DFT results

| Crystal | Space group | Case | Functional | Remark | Computed band gap [eV] | experiment |
|---|---|---|---|---|---|---|
| BaVS3 | Pm-3m | at a pressure of 4 GPa | mBEEF | - | 0.00 | - |
| Nb3VS10 | Pm | - | HSE06+D3(BJ) | - | 0.88 | - |
| LaCu3As2 | P-3m1 | fixed LaCu3P2 cell | PBEsol | - | 0.00 | - |
| ordered CdAl1.5Ga0.5Te4 | C2 | fixed Mg2Al3GaTe8 cell | HSE06 | - | 2.40 | - |
| Pb2CdSnS4 | R3m | - | r2SCANh | - | 1.04 | - |
| ordered Ba0.5Sr0.5Al2Ge2 | Cmmm | under +4.5% shear between [100] and [001] | MS1 | - | 0.00 | - |
| BaAg2IrF8 | P2/m | +4.5% (100) biaxial strain | HSE06 | - | 1.52 | - |
| ThRhAs | F-43m | fixed ThRhSb cell | TASK | - | 0.47 | - |
| Hf4InGe | Cmmm | - | HSE06 | - | 0.00 | - |
| rock-salt ScN | - | -0.75% (110) biaxial strain | HSE12 | - | 1.15 | unstrained ScN (Fm-3m): band gap = 0.9 eV |
| Heusler NbRu2Al | - | - | MS1 | - | 0.00 | - |
| ordered Al0.5Ga0.5Se | Cm | - | r2SCAN0 | - | 3.01 | - |
| FePtCuNi2 | Pm | Pm order with 43% unlike pairs | r2SCAN | - | 0.00 | - |
| TaCo | Pm-3m | -3% biaxial strain in the (001) plane, other dimensions held | HSE06 | not the ground state | 0.00 | - |
| Pb2SiC | R3m | at a pressure of 1.5 GPa | PBEsol | - | 0.00 | - |
| SrIr2P2 | I4/mmm | ε = +3% along [110], all other strain components zero | optB88-vdW | - | 0.00 | - |
| C2H8ClN5O | P-1 | -3% uniaxial strain parallel to [001] | optB86b-vdW | - | 4.35 | - |
| YGeTaO6 | P4_2nm | fixed ScGeTaO6 cell | HSE06 | - | 4.45 | - |
| ordered Hf0.5Ti0.5SeTe | C2/m | fixed HfSnSe2Te2 cell | HSE06 | - | 0.00 | - |
| InAlPSb | P21/m | - | HSE12s | - | 0.00 | - |
| Mn2As2O7 | C2/m | spins alternating (100) planes | r2SCAN | - | 1.47 | - |
| Ba5Ga6 | P-6m2 | - | r2SCAN | - | 0.00 | - |
| La6In2GaGe | F222 | - | r2SCAN | - | 0.00 | - |
| FeCoNi4 | C2/m | - | r2SCAN | - | 0.00 | - |
| MnNiZn6 | I4/mmm | at 6 GPa | MGGAC | - | 0.00 | - |
| MgSiO3 ilmenite | - | +1.5% (11-20) biaxial strain | LDA | - | 5.93 | unstrained MgSiO3 (enstatite, Pbca): band gap = 8.8 eV (300 K, normal-incidence specular reflectance) |
| In2HfBr2I4 | C2/m | - | r2SCAN0 | - | 3.71 | - |
| S | P21/c | +2% biaxial strain in the (010) plane | GW (G₀W₀@PBEsol) | - | 3.55 | unstrained S (Fddd): band gap = 2.5 eV |
| HfMo3Se2Te6 | P3m1 | +1.2% uniaxial strain parallel to [0001] | rev-vdW-DF2 | - | 0.00 | - |
| Co2Ga2Se5 | P-3m1 | at a pressure of 1.5 GPa | HSE06+SOC | - | 0.00 | - |
| ordered W0.5Mo0.5PAs | Cm | under biaxial strain of +2.25% in the (010) plane, other dimensions fixed | BLYP | - | 0.00 | - |
| AuCl3 | P2_1/c | - | PBE0@PBE | - | 3.16 | - |